Computed values

HSE gives orthorhombic CaSn (Cmcm) a computed energy gap of 0.00 eV.
r²SCAN predicts that tetragonal Sc4Rh7Si6 (I4/mmm) has a D_calc of 6.58 g/cc, an E_hull (compound itself excluded from the hull) of 112 meV atom⁻¹, a cohesive energy of 5.84 eV atom⁻¹ and an electronic DOS g(EF) of 0.45 per eV per atom.
HSE gives rhombohedral Li3AsSe3 (R3c) a computed energy gap of 2.48 eV.
r2SCAN+D4 gives monoclinic N2TeS2Cl2 (C2/c) a D_calc of 3.00 g/cc and an E_hull (compound itself excluded from the hull) of 295 meV atom⁻¹.
GGA-PBE gives cubic LiUIr2 (Fm-3m) a maximum local magnetic moment of 1.09 μ_B, a saturation magnetic polarisation Js of 0.19 T, a magnitude of the spin polarisation of the Fermi-level density of states of 55 % and an E(lowest non-FM order) − E(FM) of 9 meV per magnetic atom.
GGA-PBE gives monoclinic AgFe2VO6 (C2) a computed energy gap of 0.82 eV.
r²SCAN predicts that hexagonal YIrSn (P-62m) (no spin) has a ΔEf of -0.91 eV atom⁻¹.
r2SCAN+U gives rhombohedral Li3FeF6 (R-3) a maximum local magnetic moment of 4.09 μ_B, a saturation magnetic polarisation Js of 0.00 T and an E(lowest non-FM order) − E(FM) of -1 meV per magnetic atom.
r²SCAN predicts that hexagonal ScNiP (P-6m2) has a volume of 14.8 A^3/atom.
GGA-PBE gives Ba3CrS5 (P63/mcm) a volume of 25.1 A^3/atom.
GGA-PBE gives hexagonal TbAuCd (P-62m) (remark: 4f moments left out) a magnetization M of 0.00 μB per atom.
r2SCAN+D4 gives orthorhombic C2O2N2S2 (P21212) a computed energy gap of 3.73 eV.